Compound, Space group, System, Theory, Nearest-neighbor distance averaged over all atoms [Å], Geometric slab thickness excluding atomic radii [Å], Minimum distance between any two atoms [Å]
orthorhombic Ba3Sr2Ca(100) surface, No. 65, film thickness 6.6 Å, r2SCAN, 4.040, 5.655, 3.929
BaPtPdAl2, Cmme, "(110) surface, 4.5 Å film", r2SCAN, 2.585, 3.552, 2.438
rhombohedral Cs2InBiI6(10-10) surface, No. 148, film thickness 10.2 Å, HSE06, 3.170, 9.565, 2.859
tetragonal Y5PtTe4(110) surface, No. 139, film thickness 6.0 Å, r2SCAN, 2.943, 3.775, 2.628